surface dissociation step AlBr₂Cl* + * → AlBr₂* + Cl* on Al/Sc-terminated Al₃Sc(111)
functional: RPBE//rev-vdW-DF2
activation barrier from the adsorbed reactant: 0.23 eV
energy of the transition state relative to the gas-phase reactant: -0.80 eV

chain-C6(ad) → CCCC(ad) + C2(ad) on the Si termination of TaSi₂(101̄2), chain-C6: a chain of bare carbon atoms
functional: RPBE//rev-vdW-DF2
activation barrier from the adsorbed reactant: 1.32 eV

the reaction SiH3N(CH3)2* → SiH2N(CH3)2* + H* on Mo(110)
functional: optB88-vdW//rev-vdW-DF2
remark: the same calculation in rev-vdW-DF2 missed its lab check; it probably has a faster way to split
activation barrier from the adsorbed reactant: 0.05 eV
energy of the transition state relative to the gas-phase reactant: -2.82 eV

reaction OH* → H* + O* on Al-terminated RuAl(100) precovered with 20.5 O per nm², 1.07 nm² cell
functional: r²SCAN+rVV10//rev-vdW-DF2
remark: the same calculation in rev-vdW-DF2 missed its lab check on clean surfaces' barriers; the surface itself rearranges; the layer rearranges into a higher form than its reference, and a lower one may exist; an adsorbed state may be short-lived; the layer has a lower arrangement that the search missed; the barrier may be too high, as the path starts above the reactants' lowest state; the saddle has no imaginary mode on a rigid slab; may include a further rebuilding of the surface
activation barrier from the adsorbed reactant: 2.90 eV

reaction Al(CH2CHCH2)(N(CH3)2)* → Al(N(CH3)2)* + CH2CHCH2* on Al/Co-terminated CoAl(110)
functional: rev-vdW-DF2
remark: this method missed its lab check
activation barrier from the adsorbed reactant: 0.21 eV

*CH₃C(C)CHC(CH₂)CH₃ → *CH₃C(C)CHC(CH)CH₃ + *H over Ru(0001)
functional: rev-vdW-DF2
remark: this method missed its lab check
activation barrier from the adsorbed reactant: 0.31 eV

reaction Rh(CH2CHCCH2)(Cp)* → Rh(Cp)* + CH2CHCCH2* on Rh(111)
functional: optB88-vdW//rev-vdW-DF2
remark: the same calculation in rev-vdW-DF2 missed its lab check
activation barrier from the adsorbed reactant: 0.10 eV

the reaction CH2CCHCCH* → CHCCHCCH* + H* on Si-terminated PtSi(011) (axes b < a < c)
functional: optB88-vdW//rev-vdW-DF2
remark: the same calculation in rev-vdW-DF2 missed its lab check
activation barrier from the adsorbed reactant: 1.78 eV
energy of the transition state relative to the gas-phase reactant: -1.54 eV

the reaction tmeda* → CH3N(CH2)CH2CH2N(CH3)CH3* + H* on Ni/Si-terminated NiSi(111), tmeda: tetramethylethylenediamine
functional: rev-vdW-DF2
remark: this method missed its lab check
activation barrier from the adsorbed reactant: 1.48 eV
energy of the transition state relative to the gas-phase reactant: -0.25 eV

surface dissociation step CH₃CH* + * → CH₃C* + H* on N/Ti-terminated TiN(100)
functional: RPBE//rev-vdW-DF2
activation barrier from the adsorbed reactant: 1.03 eV

*IrH(CO)₃ → *Ir(CO)₃ + *H over Ir(111)
functional: r²SCAN+rVV10//rev-vdW-DF2
remark: the same calculation in rev-vdW-DF2 missed its lab check
activation barrier from the adsorbed reactant: 0.14 eV

reaction NO* → N* + O* on Mo/N-terminated β-Mo2N(001)
functional: RPBE//rev-vdW-DF2
activation barrier from the adsorbed reactant: 0.33 eV

the reaction CHOH* → CH* + OH* on Al-terminated Al3Ti(110)
functional: RPBE//rev-vdW-DF2
activation barrier from the adsorbed reactant: 0.01 eV

decomposition of CHC(CH)CH* to CHCCH* + CH* on the Si-terminated (101̄1) facet of hexagonal-phase MoSi₂
functional: optB88-vdW//rev-vdW-DF2
remark: the same calculation in rev-vdW-DF2 missed its lab check; the surface itself rearranges
activation barrier from the adsorbed reactant: 1.38 eV

the reaction C2H2* → 2 CH* on Al/Ir-terminated IrAl(110)
functional: RPBE//rev-vdW-DF2
activation barrier from the adsorbed reactant: 2.02 eV
energy of the transition state relative to the gas-phase reactant: -0.05 eV

splitting of chemisorbed AlHF into adsorbed AlF and a hydrogen adatom on Al-terminated Al₃Ta(110)
functional: optB88-vdW//rev-vdW-DF2
remark: the same calculation in rev-vdW-DF2 missed its lab check; the saddle has no imaginary mode on a rigid slab; the top lies below the separated reactants or products
activation barrier from the adsorbed reactant: 0.61 eV